We ran PBEsol ΔSCF on r²SCAN+rVV10 geometries on a C atom (in C2H6Ga; bonded to 3 H and Ga; one of 2 alike) of reacted GaMe3 (split into C2H6Ga (on Si) and CH3 (on Si)) on clean (100) surface of silicon with p(2×2) ordering of buckled dimers (surface coverage 0.85 nm⁻²) (remark: not checked against measurements; other products may be lower) and found that its C 1s XPS chemical shift vs. gas-phase Ga(CH3)3 (C bonded to 3 H and Ga) is -0.78 eV.